DFT results

Substitutional Ti on the Si site in Zn2SiO4 (I-42d) (sublattice concentration 1/4) was studied in HSE12, where its calculated largest energy gap near the Fermi level equals 5.317 eV and its calculated occupied-unoccupied gap equals 5.317 eV. Experiment gives undoped Zn2SiO4 (willemite, R-3) a band gap of 5.4 eV.
Gd2O3 (Ia-3) was studied in HSE06 hybrid DFT, where its calculated largest energy gap near the Fermi level equals 5.009 eV, its calculated occupied-unoccupied gap equals 5.009 eV and its largest local magnetic moment (spin contribution) equals 6.937 μB. Measurements on it find a band gap of 5.3 eV (approximate).